{"formula": "K2Ni3Se4", "sg": "Fddd", "case": "(010) surface, 10.4 Å film", "xc": "DFT (PBEsol)", "surface energy γ [J m⁻²]": 0.77}
{"formula": "Br3KSr", "sg": "No. 63", "case": "(110) surface, 12.6 Å film", "xc": "SevenNet-l3i5 (machine-learned potential)", "surface energy γ [J m⁻²]": 0.21}
{"formula": "MgCdSSe", "sg": "Pmn21", "case": "(100) surface, 10.4 Å film", "xc": "r2SCAN meta-GGA", "surface energy γ [J m⁻²]": 0.45}
{"formula": "Zr3Ti2Ag", "sg": "P4/mmm", "case": "(110) surface, 6.5 Å film", "xc": "DFT (PBEsol)", "surface energy γ [J m⁻²]": 1.74}